Task: estimate the PET-OMat-S (machine-learned potential) result for CsRb2Ag3AsP [R3m, no. 160].
Answer: bulk modulus 17 GPa

Q: What does DFT (PBEsol) give for Ag3PSe4 [Pmn21, no. 31]?
A: The bulk modulus is 48 GPa.

Q: What does EAM (force field) give for Pd2Ag7 [P-62m, no. 189]?
A: The bulk modulus is 109 GPa.

Task: estimate the DFT (PBEsol) result for CaPd3Au2 [R-3m, no. 166].
Answer: bulk modulus 133 GPa

Task: estimate the DFT (PBEsol) result for Ru5Pt [P-6m2, no. 187].
Answer: bulk modulus 333 GPa

Q: What does GFN1-xTB (tight binding) give for In6AlP7 [R3m, no. 160]?
A: The bulk modulus is 68 GPa.

Task: estimate the PET-MAD-S 1.6 (machine-learned potential) result for BeCdHgTe3 [Cm].
Answer: bulk modulus 43 GPa

Task: estimate the PET-OMat-S (machine-learned potential) result for Fe13Ga3 [Amm2].
Answer: bulk modulus 125 GPa